AgGaTe2O8 in C2/m (on the lattice of AgInTe2O8) was studied in MACE-MPA-0 (machine-learned potential) (remark: without LO-TO splitting), where its highest optical phonon frequency at Γ equals 750 cm-1.
FeInMn₂ in F4̄3m was studied in HSE12 (remark: not the ground state; doubtful; without LO-TO splitting), where its highest optical phonon frequency at Γ equals 199 cm-1.
Within GGA-PBEsol, CdNa₂O₄Pb in I4̄2m (remark: without LO-TO splitting) is found to have a highest optical phonon frequency at Γ of 548 cm-1.
S₈TiZr₃ in R3̄m (P = 8 GPa) was studied in r²SCAN+D3(BJ) (remark: without LO-TO splitting), where its highest optical phonon frequency at Γ equals 374 cm-1.
FrI₄K₃ in Cmmm was studied in rev-vdW-DF2 (remark: without LO-TO splitting), where its highest optical phonon frequency at Γ equals 121 cm-1.
Ag₃PtTa₂ in R3̄m was studied in PET-MAD-S 1.6 (machine-learned potential) (remark: without LO-TO splitting), where its highest optical phonon frequency at Γ equals 337 cm-1.
Within HSE, AgCuIn₂Se₄ in I4̄ (P = 4 GPa) (remark: without LO-TO splitting) is found to have a highest optical phonon frequency at Γ of 234 cm-1.
Ga4PBiSb2 in Pmm2 was studied in r²SCAN (remark: without LO-TO splitting), where its highest optical phonon frequency at Γ equals 331 cm-1.
MgCdSSe in Pmm2 (+0.8% biaxial strain in the (010) plane) was studied in GGA-PBEsol (remark: without LO-TO splitting), where its highest optical phonon frequency at Γ equals 326 cm-1.
K2ZnSe2 in Ibam was studied in GGA-PBEsol (remark: without LO-TO splitting), where its highest optical phonon frequency at Γ equals 224 cm-1.
F₄O₄P₃Sb in P1 was studied in HSE06+D3(BJ) (remark: without LO-TO splitting), where its highest optical phonon frequency at Γ equals 1013 cm-1.
Within GGA-PBEsol, F₇Ga₂K in Cmmm (remark: without LO-TO splitting) is found to have a highest optical phonon frequency at Γ of 553 cm-1.